rVV10 gives C8H18N4O6 [P2_1/c] (remark: doubtful) a hole eff. mass (directional harmonic avg.) of 8.220 mₑ.
r2SCAN+D3(BJ) gives C6H12N2S4 [P-1] (at 4 gigapascals) a hole eff. mass (directional harmonic avg.) of 1.349 mₑ.
PBEsol+D3 gives Al6Te2Se3S [P3m1] (ε_biax = -1% in the (0001) plane) a hole eff. mass (directional harmonic avg.) of 0.312 mₑ.
PBEsol gives Ba3SrNi4O8 [Imm2] (remark: doubtful: the gap is so narrow that the bands may be inverted) a hole eff. mass (directional harmonic avg.) of 1.144 mₑ.
r2SCAN gives KLuS2 [R-3m] a hole eff. mass (directional harmonic avg.) of 0.529 mₑ, a G_Hill of 33.39 GPa, a modulus of elasticity (Hill average) of 81.92 GPa, a second-order elastic constant C11 of 104.7 GPa and a second-order elastic constant C12 of 26.19 GPa.
GLLB-SC gives beryllium diphosphide [P2_1/c] (ε_biax = -0.5% in the (010) plane) a hole eff. mass (directional harmonic avg.) of 0.441 mₑ.
LDA gives carbon ditelluride [P4_2/mnm] (remark: doubtful) a hole eff. mass (directional harmonic avg.) of 0.994 mₑ.
EV93 predicts that Mg4Te2I3Br [Cm] has a hole eff. mass (directional harmonic avg.) of 0.496 mₑ.
r2SCAN gives magnesium gallate [Pnma] (sheared by +3.38% between the [100] and [010] axes) a hole eff. mass (directional harmonic avg.) of 2.656 mₑ, an E_strain of 1.961 meV per atom and a shear stress of 1.947 GPa.
r2SCAN+SOC predicts that C10H10At2N2Pd [C2/m] has a hole eff. mass (directional harmonic avg.) of 1.534 mₑ.
LDA predicts that Y2SeO6 [I-42m] (ε_biax = -2% in the (110) plane) (remark: doubtful) has a hole eff. mass (directional harmonic avg.) of 1.757 mₑ.
PBEsol predicts that aluminum tetraoxycarbide [Cmc2_1] (sheared by +2.25% between the [010] and [100] axes) (remark: doubtful) has a hole eff. mass (directional harmonic avg.) of 5.516 mₑ.
PBEsol gives Mn2GeSe4 [I-42m] (-0.8% uniaxial deformation along [001]) (remark: doubtful) a hole eff. mass (directional harmonic avg.) of 2.387 mₑ.
r2SCAN predicts that SnGe2SiO8 [Cmmm] (-0.8% uniaxial deformation along [010]) has a hole eff. mass (directional harmonic avg.) of 1.397 mₑ, an E_strain of 0.969 meV per atom and a uniaxial tensile stress (negative in compression) of -3.781 GPa.
PBEsol+D3(BJ) gives C4H5BrClN3 [P-1] (at 1.5 gigapascals) (remark: doubtful) a hole eff. mass (directional harmonic avg.) of 1.418 mₑ.
r2SCAN+D3(BJ) predicts that Ga4Se3S [P63mc] has a hole eff. mass (directional harmonic avg.) of 0.357 mₑ.
GAM predicts that Ba2Cu2Cd2Te5 [C2/m] has a hole eff. mass (directional harmonic avg.) of 0.272 mₑ.
PBEsol gives tricalcium tungstate [Fm-3m] (at 3 gigapascals) (remark: doubtful) a hole eff. mass (directional harmonic avg.) of 1.451 mₑ.
PBEsol gives InGa2Sc3N6 [Amm2] (ε_biax = -1% in the (001) plane) a hole eff. mass (directional harmonic avg.) of 0.184 mₑ, an E_strain of 1.845 meV per atom and an average in-plane stress (σ_xx + σ_yy)/2 (tensile > 0) of -2.219 GPa.
PBEsol gives TlNaCdS2 [P2/c] (remark: doubtful) a hole eff. mass (directional harmonic avg.) of 0.669 mₑ.
r2SCAN gives Ba4AsTe2I [I4/mmm] a hole eff. mass (directional harmonic avg.) of 0.565 mₑ, a G_Hill of 16.62 GPa, a modulus of elasticity (Hill average) of 41.79 GPa, a second-order elastic constant C11 of 70.82 GPa and a second-order elastic constant C12 of 9.16 GPa.
PBEsol predicts that AgIn4AlSe8 [P-42m] (remark: doubtful) has a hole eff. mass (directional harmonic avg.) of 0.941 mₑ.
r2SCAN+D4 gives C10H16N2Se2 [P-1] (at 1 gigapascals) a hole eff. mass (directional harmonic avg.) of 1.825 mₑ.
r2SCAN+D3(BJ)-ATM gives C4H6N4O3S2 [P-1] (at 2 gigapascals) (remark: doubtful: the cell isn't fully relaxed) a hole eff. mass (directional harmonic avg.) of 4.989 mₑ.